compound	symmetry	case	method	lowest Γ-point phonon frequency excluding acoustic modes (imaginary reported as negative) [cm⁻¹]
Al5 As2 Ga2 Sb5	R3m	-	HSE06 hybrid DFT	31.49
CoSb2-type IrN$_{2}$	-	[100] axis strained uniaxially by -1.5%	HSE06 hybrid DFT	185.5
Mo1 Si2 Zr3	Cmmm	-	r2SCAN meta-GGA	124.5
Rh7Ga	Fm-3m	on the lattice of Co7Ga	GGA-PBEsol	166.7